Sn3N4 (Fd-3m) (at 20 GPa) was studied in PBE+D3(BJ) (remark: doubtful: it includes the strain energy of another functional's geometry), where its enthalpy with the P63/m phase taken as zero equals -525.2 meV per atom.
Sn3Sb4 (Fd-3m) (at 3 GPa) was studied in r²SCAN (remark: doubtful: it includes the strain energy of another functional's geometry), where its enthalpy with the P63/m phase taken as zero equals 41.74 meV per atom.
gamma-Si3N4 (Fd-3m) (at 15 GPa) was studied in PBEsol, where its enthalpy with the P63/m phase taken as zero equals -117.2 meV per atom.